DFT results

At the RPBE level, grain boundary diffusion of Mg along the Σ3(112)[1-10] symmetric tilt boundary of fcc Al (remark: the same calculation in r2SCAN missed its lab check) shows an activation energy including any defect formation (along [1-10]) of 0.84 eV and an activation energy including any defect formation (along [11-1]) of 1.12 eV. According to RPBE, diffusion of Co along the (20-21)[1-210] symmetric tilt GB in hcp Ru (remark: the same calculation in r2SCAN missed its lab check) has an activation energy including any defect formation (along [1-210]) of 3.02 eV, an activation energy including any defect formation (along [10-1-4]) of 4.02 eV, an activation energy in the easiest direction minus the bulk's of -1.56 eV and an activation energy in the easiest direction minus the bulk's, plus the segregation energy of -1.85 eV. According to RPBE, H diffusion along the Σ5 (001) twist GB in fcc Ir (remark: the same calculation in r2SCAN missed its lab check) has an activation energy including any defect formation (along [310]) of 0.40 eV, an activation energy including any defect formation (along [-130]) of 0.40 eV, an activation energy in the easiest direction minus the bulk's of 0.09 eV and an activation energy in the easiest direction minus the bulk's, plus the segregation energy of -0.54 eV. According to DFT (PBEsol), B diffusion along the coincidence interface of Ru(0001) with β-Si3N4(0001) (matched at 25:3 surface cells, rotated by 30°, Si3N4 strained by 2.6% and 2.6%) (remark: the same calculation in r2SCAN missed its lab check; an idealized interface) has an activation energy including any defect formation (along [2-1-10]) of 1.95 eV, an activation energy including any defect formation (along [01-10]) of 1.95 eV, an activation energy in the easiest direction minus the bulk's of 0.14 eV and an activation energy in the easiest direction minus the bulk's, plus the segregation energy of -1.64 eV. According to RPBE, Zr diffusion within the Σ5 symmetric tilt grain boundary with (210) boundary plane and [001] tilt axis in fcc Cu (remark: the same calculation in r2SCAN missed its lab check) has an activation energy including any defect formation (along [001]) of 1.43 eV and an activation energy including any defect formation (along [1-20]) of 1.70 eV. According to r2SCAN meta-GGA, Al diffusion along the Σ5 (001) twist GB in fcc Rh (remark: this method missed its lab check) has an activation energy including any defect formation (along [310]) of 1.77 eV, an activation energy including any defect formation (along [-130]) of 1.78 eV, an activation energy in the easiest direction minus the bulk's of -1.70 eV and an activation energy in the easiest direction minus the bulk's, plus the segregation energy of -1.83 eV. According to DFT (PBEsol), Nb diffusing along the Rh(111)/TiN(111) CSL interface (Ti termination) (matched at 16:13 surface cells, rotated by 13.9°, TiN strained by -0.4% and -0.4%) (remark: the same calculation in r2SCAN missed its lab check; an idealized interface; metastable, as the host can rebuild around the defect) has an activation energy including any defect formation (along [-101]) of 3.61 eV, an activation energy including any defect formation (along [1-21]) of 3.61 eV, an activation energy in the easiest direction minus the bulk's of -0.42 eV and an activation energy in the easiest direction minus the bulk's, plus the segregation energy of -0.31 eV. At the RPBE level, O interfacial diffusion along the coincidence boundary between Cu(111) and 3C-SiC(111) terminated by Si (matched at 13:9 surface cells, rotated by 13.9°, SiC strained by -1.4% and -1.4%) (remark: the same calculation in r2SCAN missed its lab check; an idealized interface) shows an activation energy including any defect formation (along [-101]) of 1.84 eV, an activation energy including any defect formation (along [1-21]) of 1.84 eV, an activation energy in the easiest direction minus the bulk's of 1.38 eV and an activation energy in the easiest direction minus the bulk's, plus the segregation energy of -1.15 eV. At the RPBE level, H diffusion along the coincidence interface of Ru(0001) with TiN(001) (matched at 16:11 surface cells, rotated by 4.3°, TiN strained by 3.1% and -0.2%) (remark: the same calculation in r2SCAN missed its lab check; an idealized interface) shows an activation energy including any defect formation (along [2-1-10]) of 0.42 eV, an activation energy including any defect formation (along [01-10]) of 0.42 eV, an activation energy in the easiest direction minus the bulk's of -0.08 eV and an activation energy in the easiest direction minus the bulk's, plus the segregation energy of -0.21 eV. According to RPBE, Ta diffusion along the coincidence interface of Mo(110) with β-Si3N4(0001) (matched at 15:2 surface cells, rotated by 19.5°, Si3N4 strained by 3.6% and 1.5%) (remark: the same calculation in r2SCAN missed its lab check; an idealized interface) has an activation energy including any defect formation (along [-111]) of 3.69 eV, an activation energy including any defect formation (along [1-12]) of 3.69 eV, an activation energy in the easiest direction minus the bulk's of -0.33 eV and an activation energy in the easiest direction minus the bulk's, plus the segregation energy of -0.69 eV. At the RPBE level, F diffusion along the coincidence interface of Ir(111) with Ta-terminated WC-type TaN(0001) (matched at 16:13 surface cells, rotated by 13.9°, TaN strained by 2.7% and 2.7%) (remark: the same calculation in r2SCAN missed its lab check; an idealized interface) shows an activation energy including any defect formation (along [-101]) of 3.46 eV and an activation energy including any defect formation (along [1-21]) of 3.46 eV. According to RPBE, indium diffusing along a symmetric Σ3 (112)[1-10] tilt grain boundary in BCC molybdenum (remark: the same calculation in r2SCAN missed its lab check) has an activation energy including any defect formation (along [1-10]) of 3.51 eV, an activation energy including any defect formation (along [11-1]) of 3.29 eV, an activation energy in the easiest direction minus the bulk's of -0.37 eV and an activation energy in the easiest direction minus the bulk's, plus the segregation energy of -0.58 eV.